cubic yttria (Ia-3), oxygen vacancy defect (Vac_O), q = -1, S = 1/2, approximately C1 symmetry
functional: DFT-HSE06
integrated spin density summed over all O sites: 0.37 electrons
integrated spin density summed over all Y sites: 0.63 electrons

alpha-quartz silica (P3_221), native silicon interstitial (Si_i), q = +1, S = 1/2, approximately C1 symmetry
functional: DD-PBE0 on HSE06 geometries
remark: the state is in doubt
integrated spin density summed over all O sites: 0.27 electrons
integrated spin density summed over all Si sites: 0.73 electrons

monoclinic zirconium dioxide, substitutional titanium on the zirconium site (Ti_Zr), charge state +2, total spin 1, approximate point group C1
functional: DFT-HSE06
remark: a lower, rearranged state exists
integrated spin density summed over all O sites: 2.11 electrons
integrated spin density summed over all Ti sites: -0.06 electrons
integrated spin density summed over all Zr sites: -0.05 electrons

rutile titanium dioxide, titanium vacancy defect (Vac_Ti), charge state 0, total spin 1, approximate point group C1
functional: DFT-HSE06
remark: the state is in doubt
integrated spin density summed over all O sites: 2.00 electrons
integrated spin density summed over all Ti sites: 0.00 electrons